Simulation summary

According to HSE06 with spin-orbit coupling where it matters, averaged at 300 K, over all directions, ZnGa2SnN4 (space group I-4) has a ⟨mh*⟩ (HSE06) of 0.94 m_0.